DFT (PBEsol) run on YPd (Cmcm) finished: B_0 = 92 GPa
SevenNet-0 (machine-learned potential) run on OsRhPtNi (Pmmm, No. 47) finished: B_0 = 270 GPa
PET-OMat-S (machine-learned potential) run on Sc3Rh4Zn (R-3m) finished: B_0 = 140 GPa
SevenNet-l3i5 (machine-learned potential) run on AgBiOSe (P4/nmm, No. 129) finished: B_0 = 71 GPa
EAM (force field) run on PtPd3Ni4 (I4/mmm) finished: B_0 = 170 GPa
PET-MAD-S 1.6 (machine-learned potential) run on Ag₂AuGaF₆ (C2/m, No. 12) finished: B_0 = 57 GPa
MACE-MPA-0 (machine-learned potential) run on Cd3P2O8 (P-1) finished: B_0 = 58 GPa
SevenNet-l3i5 (machine-learned potential) run on CaRhC (P42/mmc) (remark: doubtful: it relaxed to a cell whose proportions differ from the given one's by over 8%) finished: B_0 = 93 GPa
DFT (PBEsol) run on Fe₂PdB₂ (P4/mbm, No. 127) finished: B_0 = 243 GPa
r2SCAN meta-GGA run on MoCoSi (F-43m, No. 216) finished: B_0 = 220 GPa
DFT (PBEsol) run on CaIn₂O₄ (Fd-3m, No. 227) finished: B_0 = 132 GPa
PET-OMat-S (machine-learned potential) run on LuC₂ (C2/c, No. 15), on the lattice of GdC2 finished: B_0 = 45 GPa
MACE-MPA-0 (machine-learned potential) run on Rh₅Co (P-3m1, No. 164) finished: B_0 = 269 GPa
SevenNet-l3i5 (machine-learned potential) run on WCr3P6Sb2 (Cm) finished: B_0 = 109 GPa
r2SCAN meta-GGA run on Sc₂TiGe (Cmcm, No. 63), on the lattice of TiNb2Ge finished: B_0 = 144 GPa
DFT-LDA run on SOI2 (P21/m) (remark: doubtful) finished: B_0 = 26 GPa
PET-MAD-S 1.6 (machine-learned potential) run on La₂Ag₂Cu (C2/m, No. 12) finished: B_0 = 61 GPa
DFT-LDA run on NaAlAsH (P6₃mc, No. 186) finished: B_0 = 40 GPa
DFT (PBEsol) run on SnGe₂Si₁₃ (P-42m, No. 111) finished: B_0 = 86 GPa
MACE-MPA-0 (machine-learned potential) run on Bi₂Sb₂Se₃Te₃ (Pm, No. 6) finished: B_0 = 22 GPa
PET-OMAD-S (machine-learned potential) run on Pb5MgSeTe5 (P3m1) finished: B_0 = 41 GPa
PET-MAD-S 1.6 (machine-learned potential) run on beta-TeO₃ finished: B_0 = 113 GPa
r2SCAN meta-GGA run on ZnGeO₃ (R32, No. 155), on the lattice of NiGeO3 finished: B_0 = 241 GPa
HSE06 hybrid DFT run on MgSc2Rh (P4/mmm) finished: B_0 = 75 GPa
r2SCAN meta-GGA run on HfIrCu (Cmcm) finished: B_0 = 196 GPa
r2SCAN meta-GGA run on Ca₂Pt₂Li (Immm, No. 71) finished: B_0 = 70 GPa
WC run on Ba2HgSe2F2 (P-4m2) finished: B_0 = 49 GPa
DFT (PBEsol) run on Ni9AuSn2 (P4/mmm) finished: B_0 = 195 GPa
r2SCAN meta-GGA run on Ba4SbAsBr2 (I-4m2), on the lattice of Sr4SbAsBr2 finished: B_0 = 49 GPa
DFT (PBEsol) run on ZrCo3Al2 (P4/mmm) finished: B_0 = 179 GPa
rev-vdW-DF2 run on RbPb₂F₅ (I4/mmm, No. 139) finished: B_0 = 29 GPa
HSE06 hybrid DFT run on TaPd (P4/mmm, No. 123) finished: B_0 = 222 GPa